We ran transition-state theory on r2SCAN+rVV10 on the reaction N-H* + SiCl4 → N-SiCl3* + HCl on amorphous Si3N4, surface groups: 4.3 NH2/nm² + 4.3 NH/nm² (1.16 nm² supercell, gas pressure 10 Pa) (remark: this method missed its lab check on sticking probabilities; its edge-sharing tetrahedra may be unusually reactive; one patch of a glass that a learned potential made; the slab has a lower form) and found that its log10 of the reaction probability per collision (250 °C) is -1.3.
We ran transition-state theory with Eckart tunneling on ωB97M-V//ωB97X-D3(BJ) on the gas-phase protolysis Rh(cod)Cp + HCl → Rh(cod)Cl + CpH (cod: 1,5-cyclooctadiene) (remark: this method missed its lab check on rates) and found that its log10 of the reaction probability per collision (100 °C, high-pressure limit) is -16.4, its log10 of the reaction probability per collision (200 °C, high-pressure limit) is -13.9, its log10 of the reaction probability per collision (300 °C, high-pressure limit) is -12.3 and its log10 of the reaction probability per collision (400 °C, high-pressure limit) is -11.1.
We ran transition-state theory on optB88-vdW//r2SCAN+rVV10 on the reaction [C4H9O3P]H* + Hf(OtBu)4 → [C4H9O3P]Hf(OtBu)3* + tBuOH (Hf(OtBu)4 = tetrakis(tert-butoxo)hafnium) at a full inhibitor layer of butylphosphonic acid (bound by BuPO3H2 + OH* → PC4H10O3* + H2O; 3.3 per nm²), less one molecule per cell, on amorphous HfO2 with 6.7 OH per nm² (1.19 nm² cell, gas at 10 Pa) (remark: not checked against measurements; one patch of a glass that a learned potential made; with estimated vibrations) and found that its log10 of the reaction probability per collision (250 °C) is -2.7.
We ran transition-state theory on rev-vdW-DF2//r2SCAN+rVV10 on the reaction RuCp2 → C10H9Ru* + H* (by C-H scission, on the surface's metal atoms; RuCp2 = bis(cyclopentadienyl)ruthenium) at a full inhibitor layer of trimethoxy(propyl)silane (bound by Si(nPr)(OMe)3 → SiC5H13O2* + CH3O*; 1.7 per nm²) on TiN (100), bare (1.78 nm² supercell, gas pressure 10 Pa) (remark: not checked against measurements; no saddle was found; the products lie above the transition state; with estimated vibrations) and found that its log10 of the reaction probability per collision (250 °C) is -21.1.
We ran transition-state theory on r2SCAN+rVV10 on the reaction MoO2Cl2 → MoO2Cl* + Cl* at a full inhibitor layer of trimethoxy(propyl)silane (bound by Si(nPr)(OMe)3 → SiC6H15O3* + ½ H2; 1.9 per nm²), less one molecule per cell, on bare Ru(0001) surface (1.57 nm² supercell, gas pressure 10 Pa) (remark: not checked against measurements; an upper limit; with estimated vibrations) and found that its log10 of the reaction probability per collision (400 °C) is 0.0.
When the gas-phase reaction Ru(C2H5)Cp(CO)2 + cyclo[OSiH2OSiH2] → Ru(OSiH2OSiH2CH2CH3)Cp(CO)2 (second reactant: a molecular model of a siloxane ring of two Si; surface modeled: silica) is calculated with transition-state theory with Eckart tunneling on ωB97M-V//ωB97X-D3(BJ) (remark: not checked against measurements; part of the path wasn't followed, so the barrier may be higher), the log10 of the reaction probability per collision (100 °C, high-pressure limit) is -30.4, the log10 of the reaction probability per collision (200 °C, high-pressure limit) is -25.2, the log10 of the reaction probability per collision (300 °C, high-pressure limit) is -21.8 and the log10 of the reaction probability per collision (400 °C, high-pressure limit) is -19.4.
When the reaction HfCl4 → HfCl3* + Cl* on Mo(110)-(2×1)-O (0.5 ML, threefold hollow sites) (1.12 nm² supercell, gas pressure 10 Pa) is calculated with transition-state theory on r2SCAN+rVV10 (remark: this method missed its lab check on sticking probabilities; an upper limit; no saddle was found), the log10 of the reaction probability per collision (250 °C) is 0.0.
When the vapor-phase oxidative addition (OA) step Ru(CH2CHCHCH2)(CO)2 + Si2H6 → Ru(CH2CHCHCH2)(SiH3)2(CO)2 is calculated with transition-state theory with Eckart tunneling on ωB97M-V//ωB97X-D3(BJ) (remark: this method missed its lab check on rates; overstated, as the saddle lies below the reactants; may be far slower at low pressure), the log10 of the reaction probability per collision (100 °C, high-pressure limit) is -3.1, the log10 of the reaction probability per collision (200 °C, high-pressure limit) is -3.7, the log10 of the reaction probability per collision (300 °C, high-pressure limit) is -4.1 and the log10 of the reaction probability per collision (400 °C, high-pressure limit) is -4.3.
We ran transition-state theory with Eckart tunneling on ωB97M-V//ωB97X-D3(BJ) on SiCl4 + CH3OH → SiCl3OCH3 + HCl (gas-phase protonolysis) (remark: this method missed its lab check on rates) and found that its log10 of the reaction probability per collision (100 °C, high-pressure limit) is -14.1, its log10 of the reaction probability per collision (200 °C, high-pressure limit) is -12.1, its log10 of the reaction probability per collision (300 °C, high-pressure limit) is -10.8 and its log10 of the reaction probability per collision (400 °C, high-pressure limit) is -9.9.
When TiF4 + HCl → TiClF3 + HF (gas-phase protonolysis) is calculated with transition-state theory with Eckart tunneling on ωB97M-V//ωB97X-D3(BJ) (remark: this method missed its lab check on rates), the log10 of the reaction probability per collision (100 °C, high-pressure limit) is -10.8, the log10 of the reaction probability per collision (200 °C, high-pressure limit) is -9.3, the log10 of the reaction probability per collision (300 °C, high-pressure limit) is -8.2 and the log10 of the reaction probability per collision (400 °C, high-pressure limit) is -7.5.
When the gas-phase insertion Si(CH3)3(N(CH3)2) + SiCl2 → CH3N(CH3)Si(CH3)2SiCl2CH3 is calculated with transition-state theory with Eckart tunneling on ωB97M-V//ωB97X-D3(BJ) (remark: this method missed its lab check on rates; may be far slower at low pressure), the log10 of the reaction probability per collision (100 °C, high-pressure limit) is -20.0, the log10 of the reaction probability per collision (200 °C, high-pressure limit) is -17.3, the log10 of the reaction probability per collision (300 °C, high-pressure limit) is -15.5 and the log10 of the reaction probability per collision (400 °C, high-pressure limit) is -14.2.
We ran transition-state theory on r2SCAN+rVV10 on the reaction O-H* + WF6 → O-WF5* + HF on Ru(0001) surface covered by disordered RuO2 with 3.8 OH/nm² (Ru native-oxide model) (1.57 nm² supercell, gas pressure 10 Pa) (remark: this method missed its lab check on sticking probabilities; a lower path may exist; one patch of a glass that a learned potential made; with estimated vibrations) and found that its log10 of the reaction probability per collision (250 °C) is -2.8.
When the reaction O-H* + Zr(NMe2)4 → O-Zr(NMe2)3* + HNMe2 (with further changes of bonds; Zr(NMe2)4 = tetrakis(dimethylamido)zirconium) on amorphous SiO2 with 4.1 OH per nm² (1.45 nm² cell, gas at 10 Pa) is calculated with transition-state theory on optB88-vdW//r2SCAN+rVV10 (remark: r2SCAN+rVV10 missed its lab check on sticking probabilities; an upper limit; no saddle was found; one patch of a glass that a learned potential made; the slab has a lower form), the log10 of the reaction probability per collision (250 °C) is 0.0.
When the reaction Mo(MeCp)(CO)2(NO) → O* + C8H7MoNO2* (Mo(MeCp)(CO)2(NO) = dicarbonyl(methylcyclopentadienyl)(nitrosyl)molybdenum) at a full inhibitor layer of bis(dimethylamino)dimethylsilane (bound by SiMe2(NMe2)2 → SiC4H12N* + C2H6N*; 1.3 per nm²) on bare W(110) surface (1.48 nm² supercell, gas pressure 10 Pa) is calculated with transition-state theory on r2SCAN+rVV10 (remark: not checked against measurements; an unconfirmed saddle; the inhibitors move aside, over an unknown barrier; with estimated vibrations), the log10 of the reaction probability per collision (250 °C) is -2.1.
We ran transition-state theory with Eckart tunneling on ωB97M-V//ωB97X-D3(BJ) on MoOCl3 + HCl → Mo(OH)Cl4 (addition, gas phase) (remark: not checked against measurements; may be far slower at low pressure) and found that its log10 of the reaction probability per collision (100 °C, high-pressure limit) is -12.4, its log10 of the reaction probability per collision (200 °C, high-pressure limit) is -10.8, its log10 of the reaction probability per collision (300 °C, high-pressure limit) is -9.7 and its log10 of the reaction probability per collision (400 °C, high-pressure limit) is -9.0.
When the gas-phase oxidative addition Pt(acac)2 + Si2H6 → Pt(SiH3)2(acac)2 (acac: acetylacetonate) is calculated with transition-state theory with Eckart tunneling on ωB97M-V//ωB97X-D3(BJ) (remark: this method missed its lab check on rates; may be far slower at low pressure), the log10 of the reaction probability per collision (100 °C, high-pressure limit) is -19.4, the log10 of the reaction probability per collision (200 °C, high-pressure limit) is -16.3, the log10 of the reaction probability per collision (300 °C, high-pressure limit) is -14.3 and the log10 of the reaction probability per collision (400 °C, high-pressure limit) is -12.9.
When the vapor-phase exchange reaction of Zn(CH3)2 with SiH3N(CH3)2 yielding Zn(N(CH3)2)(CH3) and SiH3CH3 is calculated with transition-state theory with Eckart tunneling on ωB97M-V//ωB97X-D3(BJ) (remark: not checked against measurements), the log10 of the reaction probability per collision (100 °C, high-pressure limit) is -17.7, the log10 of the reaction probability per collision (200 °C, high-pressure limit) is -15.2, the log10 of the reaction probability per collision (300 °C, high-pressure limit) is -13.6 and the log10 of the reaction probability per collision (400 °C, high-pressure limit) is -12.4.
We ran transition-state theory with Eckart tunneling on ωB97M-V//ωB97X-D3(BJ) on the gas-phase abstraction Ru(CH2CHCHCH2)(PhEt) + H → Ru(cyclo[C(CH2CH2)CHCHCHCHCH])(CH2CHCHCH2) + H2 (PhEt: ethylbenzene) (remark: not checked against measurements) and found that its log10 of the reaction probability per collision (100 °C, high-pressure limit) is -7.9, its log10 of the reaction probability per collision (200 °C, high-pressure limit) is -6.8, its log10 of the reaction probability per collision (300 °C, high-pressure limit) is -6.1 and its log10 of the reaction probability per collision (400 °C, high-pressure limit) is -5.5.
When the reaction O-H* + Ru(EtCp)2 → O-Ru(EtCp)* + EtCpH (Ru(EtCp)2 = bis(ethylcyclopentadienyl)ruthenium) at a full inhibitor layer of (dimethylamino)trimethylsilane (bound by SiMe3(NMe2) + H* → SiC3H9* + C2H7N; 2.7 per nm²), less one molecule per cell, on model native oxide of W: a-WO3, 4.1 OH nm⁻² (1.46 nm² supercell, gas pressure 10 Pa) is calculated with transition-state theory on optB88-vdW//r2SCAN+rVV10 (remark: not checked against measurements; no saddle was found; one patch of a glass that a learned potential made; the products lie above the transition state; with estimated vibrations), the log10 of the reaction probability per collision (250 °C) is -21.4.
We ran transition-state theory with Eckart tunneling on ωB97M-V//ωB97X-D3(BJ) (ωB97X-V for some structures) on the gas-phase reaction Ru(cymene) + Si(NH2)4 → RuH(NHSi(NH2)3)(cymene) (second reactant: a molecular model of an amino group; surface modeled: silicon nitride; cymene: p-cymene) (remark: not checked against measurements; another of the model's groups binds in the highest saddle, which may lie too low; needs a change of spin, so may be far slower; overstated, as the saddle lies below the reactants) and found that its log10 of the reaction probability per collision (100 °C, singlet path, high-pressure limit) is 0.0, its log10 of the reaction probability per collision (200 °C, singlet path, high-pressure limit) is 0.0, its log10 of the reaction probability per collision (300 °C, singlet path, high-pressure limit) is -0.4 and its log10 of the reaction probability per collision (400 °C, singlet path, high-pressure limit) is -1.3.
We ran transition-state theory with Eckart tunneling on ωB97M-V//ωB97X-D3(BJ) on CoCl2 + CH3 → CoCl + CH3Cl (abstraction, gas phase) (remark: not checked against measurements; part of the path wasn't followed, so the barrier may be higher) and found that its log10 of the reaction probability per collision (100 °C, high-pressure limit) is -5.7, its log10 of the reaction probability per collision (200 °C, high-pressure limit) is -5.1, its log10 of the reaction probability per collision (300 °C, high-pressure limit) is -4.9 and its log10 of the reaction probability per collision (400 °C, high-pressure limit) is -4.7.
When the gas-phase reaction SiCl(CH3)3 + SiH(NH2)3 → SiH(CH3)3 + SiCl(NH2)3 (second reactant: a molecular model of a hydride on nitride; surface modeled: silicon nitride) is calculated with transition-state theory with Eckart tunneling on ωB97M-V//ωB97X-D3(BJ) (remark: not checked against measurements), the log10 of the reaction probability per collision (100 °C, high-pressure limit) is -26.1, the log10 of the reaction probability per collision (200 °C, high-pressure limit) is -21.8, the log10 of the reaction probability per collision (300 °C, high-pressure limit) is -19.1 and the log10 of the reaction probability per collision (400 °C, high-pressure limit) is -17.1.
When the gas-phase abstraction Ru(chd)(CO)3 + OH → Ru(cyclo[CH2CHCHCHCHCH])(CO)3 + H2O (chd: 1,3-cyclohexadiene) is calculated with transition-state theory with Eckart tunneling on ωB97M-V//ωB97X-D3(BJ) (remark: not checked against measurements; overstated, as the saddle lies below the reactants), the log10 of the reaction probability per collision (100 °C, high-pressure limit) is -2.9, the log10 of the reaction probability per collision (200 °C, high-pressure limit) is -3.1, the log10 of the reaction probability per collision (300 °C, high-pressure limit) is -3.1 and the log10 of the reaction probability per collision (400 °C, high-pressure limit) is -3.2.
When the gas-phase ligand exchange SiH3N(CH3)2 + Zn(C2H5)2 → SiH3CH2CH3 + Zn(N(CH3)2)(C2H5) is calculated with transition-state theory with Eckart tunneling on ωB97M-V//ωB97X-D3(BJ) (remark: not checked against measurements), the log10 of the reaction probability per collision (100 °C, high-pressure limit) is -16.7, the log10 of the reaction probability per collision (200 °C, high-pressure limit) is -14.7, the log10 of the reaction probability per collision (300 °C, high-pressure limit) is -13.4 and the log10 of the reaction probability per collision (400 °C, high-pressure limit) is -12.4.